Simulation summary

| compound | space group | case | theory | remark | static permittivity | experiment |
|---|---|---|---|---|---|---|
| As2O3 | P31c | at 5 GPa | DFT (PBEsol) | - | 15.9 | As2O3 (senarmontite type, Fd-3m) at ambient pressure: static permittivity 3.3 |
| Cs2Al2As2S | C2/m | on the lattice of Cs2Al2P2S | DFT (PBEsol) | - | 10.6 | - |
| BCNa | P6₃/mmc | +3% biaxial strain in the (0001) plane, other dimensions held | r²SCAN+D3(BJ)-ATM | - | 11.3 | - |
| HgPbF₆ (mercury lead fluoride) | R-3 | - | DFT (r2SCAN) | - | 9.0 | - |
| LiNbO3-type zinc metagermanate | R3c | -2% uniaxial strain along [11-20] | DFT (PBEsol) | - | 18.3 | - |
| rock-salt zinc oxide | Fm-3m | -1% uniaxial strain along [111] | DFT (PBEsol) | - | 25.0 | unstrained ZnO (P63mc): static permittivity 8.75 |
| Cs2NaGaF6 | Fm-3m | - | GAM | - | 7.9 | - |
| NaLiTe (sodium lithium telluride) | F-43m | - | DFT (PBEsol) | - | 8.6 | - |
| Pb3SnO6 | R-3 | - | DFT (r2SCAN) | - | 57.8 | - |
| AuBrO₂Sr₂ | R-3m | - | DFT (r2SCAN) | - | 7.9 | - |
| thortveitite (scandium disilicate) | C2/m | +0.5% uniaxial strain along [001] | DFT (r2SCAN) | - | 9.8 | - |
| Zn₄InGaO₇ (zinc indium gallium oxide) | P6₃/mmc | -3.6% biaxial strain in the (11-20) plane | DFT (r2SCAN) | - | 10.2 | - |
| PbFCl-type lanthanum fluoride selenide | - | - | DFT (r2SCAN) | - | 17.5 | - |
| RbAgSi₂ (rubidium silver silicide) | P4/mmm | - | r²SCAN+D3(BJ) | doubtful | 6.0 | - |
| half-Heusler GeHfPt | F-43m | - | DFT (PBEsol) | - | 20.2 | - |
| Cd₂Sn₃O₈ (cadmium tin oxide) | C2/m | at 4.5 GPa | DFT (PBEsol) | - | 10.4 | - |